DFT results

At the hybrid DFT (HSE06) level, Ir on In's site in ZnInGaO4 (R3m) (ordered model, neutral) shows an on-site IFC of Ir (softest axis) of 31.2 eV/Å², an Ir self-force constant in the principal direction of intermediate stiffness of 37.4 eV/Å² and an on-site spring constant k_max of iridium in the direction of greatest stiffness of 37.4 eV/Å². At the DFT (r2SCAN) level, Ir on the Ga site (Ir_Ga) in ZB gallium arsenide (charge-neutral) (remark: rough, as its electronic state depends on the k-points; rough, as its distortion may be an artifact of one k-point) shows an on-site IFC of Ir (softest axis) of 14.5 eV/Å², an Ir self-force constant in the principal direction of intermediate stiffness of 16.0 eV/Å² and an on-site spring constant k_max of iridium in the direction of greatest stiffness of 17.1 eV/Å².